DFT results

Compound & Space group & Theory & Remark & Net moment [μB/atom] \\
\hline
Al$_2$Cu$_2$Sr & I4/mmm, #139 & r2SCAN & - & 0.00 \\
AlKNaNi$_2$Rh$_2$Si$_3$ & P4/nmm, #129 & r2SCAN+rVV10 & - & 0.00 \\
O$_6$Rh$_2$W & P4$_2$/mnm, #136 & r2SCAN+U & - & 0.00 \\
KNaTe$_4$Tl$_2$ & P4/mcc, #124 & r2SCAN+rVV10 & - & 0.00 \\
O$_{14}$Tl$_3$V$_5$ & P31m, #157 & r2SCAN+U+rVV10 & - & 0.00 \\
Ba$_2$F$_7$Tl & P2$_1$2$_1$2$_1$, #19 & r2SCAN & - & 0.00 \\
Co2DyIn & Pmma & r2SCAN & 4f moments left out; the magnetic order is undecided & 0.00 \\
In$_3$NaZr$_2$ & P4/mmm, #123 & r2SCAN+rVV10 & - & 0.00 \\
cubic InN & - & r2SCAN+rVV10 & - & 0.00 \\
ordered Ba$_{0.5}$Ca$_{0.5}$Au$_2$O$_4$ & I$\bar{4}$ & HSE06 & - & 0.00 \\
AlBa$_2$NbO$_6$ & P6$_3$mc, #186 & r2SCAN & - & 0.00 \\
Ba$_4$Hf$_2$O$_{11}$Sc$_2$ & C2, #5 & r2SCAN & - & 0.00 \\
LuNb3O6 & P-62m & r2SCAN & - & 0.00 \\
Ba$_{24}$HgO$_{36}$Zr$_5$ & P$\bar{3}$, #147 & r2SCAN0 & - & 0.03 \\
B$_4$Co$_4$Y & P4$_2$/n, #86 & r2SCAN & the magnetic order is undecided & 0.00 \\
AuCHf$_2$ & Cmcm, #63 & r2SCAN & - & 0.00 \\
B$_2$H$_2$N$_5$Sc$_7$ & P3m1, #156 & r2SCAN & - & 0.00 \\
chalcopyrite As$_2$SiZn & - & r2SCAN & - & 0.00 \\
Al$_6$Co$_2$CuNi & P3m1, #156 & r2SCAN & - & 0.00 \\
Zr2O(AsO4)2 & C2/m & r2SCAN & - & 0.00 \\
NaNi$_2$PbTe$_2$ & P6$_3$/mmc, #194 & r2SCAN & - & 0.00 \\
Re5Tc2CN2 & P-6m2 & r2SCAN & - & 0.00 \\
BaCr$_{10}$O$_{15}$ & Cmce, #64 & r2SCAN+U & - & 0.00 \\
BaLa$_{15}$Ni$_8$O$_{32}$ & P1, #1 & r2SCAN+U & - & 0.05 \\
Pb15PdS32 & I4 & HSE06 & - & 0.00 \\
Zr8Ge8Sb2AsTe5 & Cmm2 & PBEsol & - & 0.00 \\
Ta3MoNi2 & Fmm2 & r2SCAN & - & 0.00 \\
Ag$_7$Bi$_8$Br$_{48}$Cs$_{16}$In & I4, #79 & HSEsol & - & 0.00 \\
Ag$_3$Se$_4$V & P$\bar{4}$3m, #215 & r2SCAN & - & 0.00 \\
LiOs$_4$Ta$_3$ & Im$\bar{3}$m, #229 & r2SCAN & - & 0.00 \\
Al$_3$CrO$_6$ & R3, #146 & r2SCAN & - & 0.00 \\
Pb3CdRu4O14 & R-3m & r2SCAN & the magnetic order is undecided & 0.00 \\